First-principles data

crystal & space group & theory & result \\
\hline
orthorhombic Eu$_2$O$_7$Re$_2$ & Ima2 & r2SCAN & average Eu Bader charge 1.86 e; average Re Bader charge 2.45 e; average O Bader charge -1.23 e \\
orthorhombic PPdTe & Pbcn & r2SCAN+rVV10 & average Pd Bader charge -0.07 e; average P Bader charge -0.03 e; average Te Bader charge 0.10 e \\